Simulation summary

TS for inward diffusion of B at Ir(100), 1.7 B atoms/nm², between its most stable site up to 2.15 Å deep and that 2.15 to 4.3 Å deep / rev-vdW-DF2 (remark: the real surface reconstructs, unlike this one; the saddle leads to a state with a displaced host atom) / vertical position of B above the clean surface's outermost atoms -0.25 angstrom / shortest d(B–Ir) 1.99 angstrom / partial charge on B from Bader analysis 0.54 e
transition state for diffusion of B into the Al-terminated θ-CuAl2(001) surface, 1.4 B atoms/nm², between its most stable site on the surface and that up to 2.15 Å deep / rev-vdW-DF2 (remark: the highest saddle may be that of a move along the surface) / vertical position of B above the clean surface's outermost atoms 0.71 angstrom / shortest d(B–Cu) 2.02 angstrom / partial charge on B from Bader analysis -1.42 e